DFT results

compound; space group; theory; mean atomic volume [Å³/atom]
Sr2CuO2(CO3); I4/m; r²SCAN+U; 12.7
Ca₃La₂Si₄; No. 62; r²SCAN; 26.2